DFT results

Within DFT (r2SCAN), Hf2BSe MAX phase is found to have a density ρ of 10.98 g/cm3, an energy above the lowest-energy combination of other phases of -103 meV per atom, a cohesive energy per atom of 6.55 eV/atom and a total density of states (TDOS) at E_F of 0.38 per eV per atom.
Within DFT (r2SCAN), RbBS3 in P2_1/c, no. 14 is found to have a density ρ of 2.67 g/cm3, an energy above the lowest-energy combination of other phases of -1 meV per atom and a cohesive energy per atom of 4.00 eV/atom.
Na3AsF6 in C2/m was studied in DFT (r2SCAN), where its density ρ equals 3.00 g/cm3, its energy above the lowest-energy combination of other phases equals 31 meV per atom and its cohesive energy per atom equals 3.80 eV/atom.
TiCCl4F4 in P-1, no. 2 was studied in r²SCAN+rVV10, where its density ρ equals 2.42 g/cm3, its energy above the lowest-energy combination of other phases equals 51 meV per atom and its cohesive energy per atom equals 4.07 eV/atom.
Within r²SCAN+rVV10, Mn3Rh4As in R-3m, no. 166 is found to have a density ρ of 9.78 g/cm3, a cohesive energy per atom of 5.09 eV/atom and a total density of states (TDOS) at E_F of 0.186 per eV per atom.
Within r²SCAN+rVV10, TlFe5Te8 in P2, no. 3 is found to have a density ρ of 5.71 g/cm3, a cohesive energy per atom of 3.33 eV/atom and a total density of states (TDOS) at E_F of 0.179 per eV per atom.
NaYFe2O6 in P2_1/m, no. 11 was studied in r²SCAN+U, where its density ρ equals 5.02 g/cm3, its energy above the lowest-energy combination of other phases equals 48 meV per atom and its total density of states (TDOS) at E_F equals 0.09 per eV per atom.
Within DFT (r2SCAN), BaAuSn3 in I4mm, no. 107 is found to have a density ρ of 8.02 g/cm3, an energy above the lowest-energy combination of other phases of -18 meV per atom, a cohesive energy per atom of 3.61 eV/atom and a total density of states (TDOS) at E_F of 0.23 per eV per atom.
Within DFT (r2SCAN), Tl2BrCl in R-3m is found to have a density ρ of 6.17 g/cm3, an energy above the lowest-energy combination of other phases of 7 meV per atom and a cohesive energy per atom of 2.77 eV/atom.
LaPd2Al3 in Cmcm, no. 63 was studied in DFT (r2SCAN), where its density ρ equals 6.30 g/cm3, its energy above the lowest-energy combination of other phases equals 36 meV per atom, its cohesive energy per atom equals 4.66 eV/atom and its total density of states (TDOS) at E_F equals 0.44 per eV per atom.
CsPSO6 in P21/m was studied in r²SCAN+rVV10, where its density ρ equals 3.77 g/cm3 and its cohesive energy per atom equals 4.64 eV/atom.
Within DFT (r2SCAN), KCrSnS4 in Pm, no. 6 is found to have a density ρ of 3.25 g/cm3 and a cohesive energy per atom of 3.78 eV/atom. In experiments on KCrSnS4 (trigonal), the density is 3.06 g/cm³ (115 K, calculated from X-ray cell).